Simulation summary

ZrIr2Pd (P4/mmm) (on the lattice of ZrIr2Ni) was studied in PBEsol, where its room-temperature resistivity equals 7.8 μΩ cm.
Pb$_{2}$SnS$_{3}$ (Immm) was studied in SG4, where its formation energy per atom equals -0.47 eV/atom.